DFT results

EAM (force field) run on Pt4NiCu5 [P4/mmm], +2% biaxial strain in the (001) plane (remark: doubtful: it relaxed to a cell whose proportions differ from the given one's by over 8%) finished: V/N = 12.6 Å3/atom
HSE run on Pt7LiCu4 [Pmm2] finished: theoretical Eg = 0.00 eV
GGA-PBEsol run on orthorhombic Fe5PtPdNi [Amm2] finished: theoretical Eg = 0.00 eV
MACE-MPA-0 (machine-learned potential) run on orthorhombic MgSc3C [Cmmm] finished: V/N = 19.6 Å3/atom